Computed values

[r2SCAN with spin-orbit coupling] pilsenite (Bi4Te3): band gap calculated with r2SCAN including spin-orbit coupling = 0.00 eV
[r2SCAN with spin-orbit coupling] Heusler ZnNi2Ge: band gap calculated with r2SCAN including spin-orbit coupling = 0.00 eV